[DFT (LDA)] Cu₈In (#139): DOS near E_F (about ±0.2 eV) = 0.307 states/eV per atom
[DFT (LDA)] Ba₃Ca (#12): DOS near E_F (about ±0.4 eV) = 1.443 states/eV per atom
[r2SCAN+D3(BJ)] Sn₃Pt₂S₁₀ (#12), chlorine replacing sulfur (site 1 of 5), site fraction 1/30: ΔE_sub = 0.17 eV
[DFT-HSE06] Pb3Sn3Se2Te4 (Cm), neutral Pb-on-Te antisite (site 2 of 4), 36-atom cell: calculated HOMO-LUMO energy gap ΔE_HL = 0.000 eV